DFT results

Crystal & Symmetry & System & Theory & Remark & Defect formation energy E^f for a mid-gap Fermi level [eV] & Energetically most favorable charge state, Fermi level halfway between VBM and CBM [e] \\
\hline
zincblende CdTe & No. 216 & Cu substitutional on Cd, each chemical potential set to the energy per atom of the pure element & rev-vdW-DF2 with HSE06 band edges & not checked against measurements & 0.97 & -1 \\
rhombohedral YOF & No. 166 & C substitutional on O, each chemical potential set to the energy per atom of the pure element & rev-vdW-DF2 with HSE06 band edges & not checked against measurements & 9.58 & 1 \\
rutile (TiO$_2$) & - & Si substitutional on O, each chemical potential set to the energy per atom of the pure element & r2SCAN with HSE06 band edges & an unsure finite-size correction; not checked against measurements & -3.61 & 6 \\
zincblende GaP & No. 216 & O substitutional on P, each chemical potential set to the energy per atom of the pure element & rev-vdW-DF2 with HSE06 band edges & not checked against measurements & -0.63 & 0.00 \\